[Te(C4H2O6)(OH)4]²⁻ anion in water, octahedral, singlet, ligand bound by 2 alcohol O; ligand, in any protonation state: L-tartrate by B3LYP-D4/C-PCM with no outer waters => highest harmonic vibrational frequency 3732 1/cm
[Ru(C3H2O4)3]³⁻ in aqueous solution, octahedral, doublet, ligand bound by 6 carboxyl O; ligand, in any protonation state: malonate by B3LYP-D4/C-PCM with no outer waters => highest harmonic vibrational frequency 3166 1/cm